- AlSb, barium on the aluminum site: DD-RSH-CAM nearest-neighbour Ba–Sb distance, charge state +1 3.20 Å, barium displacement from the lattice site in the +1 charge state 1.41 Å, nearest-neighbour Ba–Sb distance, charge state 0 3.18 Å, barium displacement from the lattice site in the 0 charge state 1.32 Å, nearest-neighbour Ba–Sb distance, charge state -1 3.13 Å, barium displacement from the lattice site in the -1 charge state 1.26 Å
- AlRu (No. 221), Nb substituting for Ru at the unstable stacking fault for [001] slip on the (110) plane: PBEsol on r2SCAN geometries (remark: not checked against measurements; the straight path's top, though a path that relaxes sideways is lower) E_seg at the site nearest the fault plane, negative for binding -0.293 eV, segregation energy E_seg on the site near the fault with the lowest r2SCAN energy, which this method does not place lowest, negative when bound -0.115 eV